Simulation summary

HISS run on monoclinic hafnium oxide (P21/c), point defect Mo_{i}, N↑ − N↓ equivalent to 1 μB at q = +5 and 2 μB at q = +4 (remark: the spin is unsure; an unsure charge correction; such values missed their lab check) finished: relaxation energy (charge +5, from the geometry of charge +4) = 1.02 eV, Huang Rhys factor (charge +5, from the geometry of charge +4) = 21, effective phonon energy (charge +5, along the +5/+4 configuration coordinate) = 42 meV, relaxation energy (charge +4, from the geometry of charge +5) = 1.05 eV, Huang Rhys factor (charge +4, from the geometry of charge +5) = 22, effective phonon energy (charge +4, along the +5/+4 configuration coordinate) = 41 meV